DFT results

compound & symmetry & theory & computed width of the largest electronic gap close to E$_F$ [eV] & computed energy separation between the highest filled and lowest empty states [eV] \\
\hline
WMo$_3$S$_4$Se$_4$ & Cm & PBE+D3(BJ) & 0.792 & 0.792 \\